| formula | system | theory | remark | result |
|---|---|---|---|---|
| bare TiN(100) slab | reaction [C3H4F3S]* + Ru(EtCp)2 → EtCp* + [C3H4F3S]Ru(EtCp) (Ru(EtCp)2 = bis(ethylcyclopentadienyl)ruthenium) at a full inhibitor layer of CF3C2H4SH (bound by CF3C2H4SH → C3H4SF3* + ½ H2; 5.6 per nm²), A = 1.78 nm², P = 10 Pa | transition-state theory on rev-vdW-DF2//r2SCAN+rVV10 | not checked against measurements; from a constrained structure, not a true saddle; with estimated vibrations | lg(k/s⁻¹) for the reaction starting from the adsorbed state, 250 °C -109.3 |
| bare W(110) | reaction [C6H12BO2]* + Hf(NMe2)4 → NMe2* + [C6H12BO2]Hf(NMe2)3* (Hf(NMe2)4 = tetrakis(dimethylamido)hafnium) at a full inhibitor layer of pinacolborane (bound by HBpin → BC6H12O2* + ½ H2; 2.7 per nm²), 1.48 nm² cell, gas at 10 Pa | transition-state theory on optB88-vdW//r2SCAN+rVV10 | not checked against measurements; from a constrained structure, not a true saddle; with estimated vibrations | lg(k/s⁻¹) for the reaction starting from the adsorbed state, 250 °C -38.1 |
| amorphous Si₃N₄ surface with 4.3 NH₂ nm⁻² and 4.3 NH nm⁻² | reaction N-H* + HfCp(NMe2)3 → N-Hf(C5H5)(NMe2)2* + HNMe2 (HfCp(NMe2)3 = (cyclopentadienyl)tris(dimethylamido)hafnium) at a full inhibitor layer of octylphosphonic acid (bound by OctPO3H2 + NH2* → PC8H18O3* + NH3; 4.3 per nm²), less one molecule per cell,, 1.16 nm² surface unit cell | HSE06-D3(BJ)//r2SCAN+rVV10 | not checked against measurements; from a constrained structure, not a true saddle; its edge-sharing tetrahedra may be unusually reactive; one patch of a glass that a learned potential made; the reference layer relaxed to a lower form; the slab has a lower form | ETS relative to the separated reactants 5.99 eV; activation energy Ea referenced to the adsorbed state 6.68 eV; ETS(inhibited) − ETS(uninhibited), each at its best site 6.59 eV |
| Si0.5Ge0.5(100)-(2×1), with one H on each dimer atom | reaction Si-H* + PH2(tBu) → Si-PH(tBu)* + H2 (PH2(tBu) = (tert-butyl)phosphine), 1.22 nm² cell | rev-vdW-DF2//r2SCAN+rVV10 | r2SCAN+rVV10 missed its lab check on barriers; one random arrangement of the alloy | activation energy Ea referenced to the adsorbed state 1.75 eV; ETS relative to the separated reactants 1.41 eV |
| bare Ru(0001) | reaction Ru(EtCp)2 → C14H17Ru* + H* (by C-H scission; Ru(EtCp)2 = bis(ethylcyclopentadienyl)ruthenium) at a full inhibitor layer of pinacolborane (bound by HBpin → BC6H12O2* + ½ H2; 2.5 per nm²), 1.57 nm² cell, gas at 10 Pa | transition-state theory on r2SCAN+rVV10 | not checked against measurements; with estimated vibrations | Arrhenius parameter Ea for the rate constant from the adsorbed state at 250 °C 1.46 eV; log10 of the pre-exponential factor for the reaction from the adsorbed state in s⁻¹ at 250 °C 12.8; lg(k/s⁻¹) for the reaction starting from the adsorbed state, 250 °C -1.2; lg(k_rev/s⁻¹), T = 250 °C 6.5; log10 of the reaction probability per surface collision at 250 °C -14.3 |
| OH-terminated amorphous HfO₂ (6.7 OH nm⁻²) | reaction Hf(NMe2)4 → HfC8H24N4(H)* (in which the surface's O-H bond parts, with what it took from the surface in brackets; Hf(NMe2)4 = tetrakis(dimethylamido)hafnium) at a full inhibitor layer of butyl(dimethylamino)dimethylsilane (bound by SiMe2(nBu)(NMe2) + H* → SiC6H15* + C2H7N; 2.5 per nm²), A = 1.19 nm², P = 10 Pa | transition-state theory on ωB97M-V//r2SCAN+rVV10 | not checked against measurements; one patch of a glass that a learned potential made; with estimated vibrations | Arrhenius parameter Ea for the rate constant from the adsorbed state at 250 °C 1.34 eV; lg(k/s⁻¹) for the reaction starting from the adsorbed state, 250 °C -3.0; log10(r_fwd / s⁻¹) per site at 250 °C, reverse reaction neglected -10.9 |
| Cl(0.5 ML, fourfold hollow)/Cu(100) in a c(2×2) structure | RuO4 adsorbed, A = 1.01 nm², P = 10 Pa | transition-state theory on r2SCAN+rVV10 | not checked against measurements | log10(θ) at adsorption-desorption equilibrium for the intact molecule, 250 °C, reactions ignored -8.2 |
| amorphous SiO2 with 4.1 Si-CH3 per nm² | bis(ethylbenzene)molybdenum adsorbed, 1.45 nm² cell, gas at 10 Pa | transition-state theory on HSE06-D3(BJ)//r2SCAN+rVV10 | not checked against measurements; one patch of a glass that a learned potential made; the slab may have a lower form | log10(θ) at adsorption-desorption equilibrium for the intact molecule, 250 °C, reactions ignored -7.0 |
| hydroxylated hexagonal La₂O₃(0001) (10.0 OH/nm²) | reaction O-H* + Hf(NMe2)4 → O-Hf(NMe2)3* + HNMe2 (Hf(NMe2)4 = tetrakis(dimethylamido)hafnium) at a full inhibitor layer of aniline (bound by aniline + OH* → C6H6N* + H2O; 3.3 per nm²), less one molecule per cell,, 1.20 nm² surface unit cell | rev-vdW-DF2//r2SCAN+rVV10 | not checked against measurements; the slab has a lower form; the surface has many forms, and lower ones may exist | ETS relative to the separated reactants 0.49 eV; activation energy Ea referenced to the adsorbed state 1.28 eV; ETS(inhibited) − ETS(uninhibited), each at its best site 1.78 eV; ΔE_rxn (separated reactants → adsorbed products) -0.46 eV; ΔE_rxn (separated reactants → separated products) -0.72 eV |
| amorphous Ta2O5 with 4.7 OH per nm² | reaction O-H* + Mo(MeCp)(CO)2(NO) → O-Mo(CO)2(NO)* + MeCpH (Mo(MeCp)(CO)2(NO) = dicarbonyl(methylcyclopentadienyl)(nitrosyl)molybdenum), 1.27 nm² cell, gas at 10 Pa | transition-state theory on HSE06-D3(BJ)//r2SCAN+rVV10 | r2SCAN+rVV10 missed its lab check on sticking probabilities; an upper limit; one patch of a glass that a learned potential made; the slab has a lower form | Arrhenius parameter Ea for the rate constant from the adsorbed state at 250 °C 1.30 eV; lg(k/s⁻¹) for the reaction starting from the adsorbed state, 250 °C 0.7; log10 of the reaction probability per surface collision at 250 °C -4.6 |
| Co native oxide surface model: wurtzite CoO(0001), 5.7 OH/nm², all bridging | bis(ethylcyclopentadienyl)ruthenium adsorbed on a full inhibitor layer of butylphosphonic acid (bound by BuPO3H2 → PC4H10O3* + H*; 2.8 per nm²), 1.40 nm² surface unit cell | HSE06-D3(BJ)//r2SCAN+rVV10 | not checked against measurements | molecular E_ads, negative for exothermic adsorption -0.97 eV |
| bare cubic TaN(100), distorted | pyridine adsorbed, 1.54 nm² cell | transition-state theory on rev-vdW-DF2//r2SCAN+rVV10 | not checked against measurements; a structure isn't fully relaxed; its electronic state is in doubt; the ideal slab's distortion is peculiar to this cell | molecular desorption activation energy from the local Arrhenius slope at 250 °C 2.19 eV; log10 of the rate constant for non-dissociative desorption in s⁻¹ at 150 °C -7.5; log10 of the rate constant for non-dissociative desorption in s⁻¹ at 250 °C -2.5; log10 of the rate constant for non-dissociative desorption in s⁻¹ at 350 °C 0.8; log10 of the rate constant for non-dissociative desorption in s⁻¹ at 450 °C 3.2 |